[rev-vdW-DF2//r²SCAN+rVV10] Si-CH3-terminated amorphous SiO2 (4.1 groups per nm²), reaction C-H* + RuO4 → C-(RuO4·H)*, 1.45 nm² supercell (remark: r2SCAN+rVV10 missed its lab check on barriers; a lower, reacted state exists; may include the release of crowding strain; one patch of a glass that a learned potential made; the slab may have a lower form): activation energy from the adsorbed state = 1.32 eV